DFT results

PBE+D4+SOC run on CdZnSe2 (P-4m2) finished: hole mass (harmonic mean over directions) = 0.163 m_e
GGA-PBE run on rock-salt MgS (Fm-3m), +1% biaxial strain in the (001) plane finished: hole mass (harmonic mean over directions) = 0.522 m_e
PBE+D3(BJ) run on NaPBr₄ (Cmcm, No. 63) finished: hole mass (harmonic mean over directions) = 1.481 m_e
GGA-PBEsol run on rhombohedral CsGeBr₃ (R3m, No. 160), sheared by +1.5% between the [0001] and [112̄0] axes finished: hole mass (harmonic mean over directions) = 0.052 m_e, energy relative to the unstrained cell = 0.271 meV/atom, shear stress = 0.174 GPa
GGA-PBEsol run on Si₂GeO₆ (C222, No. 21), (001)-plane biaxial strain: -0.8% (remark: doubtful) finished: hole mass (harmonic mean over directions) = 2.658 m_e
revPBE+D3 run on beta-BiI (C2/m), +1.5% biaxial strain in the (001) plane finished: hole mass (harmonic mean over directions) = 0.616 m_e, energy relative to the unstrained cell = 2.866 meV/atom, mean in-plane stress, positive in tension = 0.711 GPa
GGA-PBE run on Li₄ZrS₃O (Cmc2₁, No. 36), +1.6% strain along [100], no Poisson relaxation finished: hole mass (harmonic mean over directions) = 1.215 m_e, energy relative to the unstrained cell = 0.716 meV/atom, uniaxial stress, positive in tension = 1.001 GPa
GGA-PBEsol run on CaSrTi₂O₆ (P4/mmm, No. 123) (remark: doubtful) finished: hole mass (harmonic mean over directions) = 1.121 m_e
GGA-PBEsol run on H2ZnSiO4 (Pm) finished: hole mass (harmonic mean over directions) = 1.311 m_e
AM05 run on rhombohedral BaTiO₃ finished: hole mass (harmonic mean over directions) = 1.504 m_e
GGA-PBEsol run on Li₆NbAsO₈ (P2, No. 3), +2% strain applied along the [010] axis finished: hole mass (harmonic mean over directions) = 1.930 m_e, energy relative to the unstrained cell = 1.382 meV/atom, uniaxial stress, positive in tension = 2.526 GPa
RPBE run on CuGaSSe (Cc, No. 9), (100)-plane biaxial strain: -1.2% finished: hole mass (harmonic mean over directions) = 0.252 m_e, energy relative to the unstrained cell = 2.328 meV/atom, mean in-plane stress, positive in tension = -1.410 GPa
GGA-PBE run on Ga3PAs2 (Imm2) finished: hole mass (harmonic mean over directions) = 0.091 m_e
MS2 run on ZrPtS₂Se₂, ultrathin sheet, uniaxial Δa/a_0 = +4.5%, with a the shortest lattice vector finished: hole mass (harmonic mean over directions) = 0.542 m_e, energy relative to the unstrained cell = 17.23 meV/atom, uniaxial stress, positive in tension = 3.402 N/m
GFN1-xTB (tight binding) run on ordered Hf₀.₂₅Ti₀.₇₅O₂ (P2/m, No. 10), (100)-plane biaxial strain: -1.5% finished: hole mass (harmonic mean over directions) = 0.938 m_e, energy relative to the unstrained cell = 3.141 meV/atom, mean in-plane stress, positive in tension = -3.385 GPa
r2SCAN meta-GGA run on Ge2Si (Imma), +1.5% shear strain between [001] and [100] finished: hole mass (harmonic mean over directions) = 0.131 m_e, energy relative to the unstrained cell = 1.096 meV/atom, shear stress = 1.094 GPa
LDA+U run on Sr₂TiHfO₆ (Amm2, No. 38) (remark: doubtful) finished: hole mass (harmonic mean over directions) = 1.389 m_e
r2SCAN meta-GGA run on Ge₂HfZrO₆ (I4mm, No. 107), at a pressure of 6 GPa finished: hole mass (harmonic mean over directions) = 0.664 m_e
rev-vdW-DF2 run on h-BN, -0.75% strain applied along the [0001] axis (remark: doubtful) finished: hole mass (harmonic mean over directions) = 1.148 m_e
GGA-PBEsol run on MgZnIn₄O₈ (F4̄3m, No. 216) (remark: doubtful) finished: hole mass (harmonic mean over directions) = 1.670 m_e
DFT-LDA run on PbAl₂HfO₆ (Imm2, No. 44) finished: hole mass (harmonic mean over directions) = 1.193 m_e
GGA-PBEsol run on NbW₂ReS₈ (Pmm2, No. 25), -0.8% strain applied along the [001] axis finished: hole mass (harmonic mean over directions) = 0.737 m_e
mBJ run on ScAl₅N₆ (C2/m, No. 12), +1% strain applied along the [010] axis finished: hole mass (harmonic mean over directions) = 0.644 m_e
PW91 run on PbCdS₂ (R3m, No. 160), at a pressure of 2 GPa finished: hole mass (harmonic mean over directions) = 0.880 m_e